Simulation summary

## Hf₂VW₃ (space group P4/mmm), cell parameters taken from Ta₂VW₃
PBEsol+DMFT results
largest lasting magnetic moment of any d shell in the paramagnetic regime: 0.193 μB
maximum short-time (τ = 0) d-shell moment: 1.769 μB
quasiparticle mass enhancement factor m*/mb: 1.042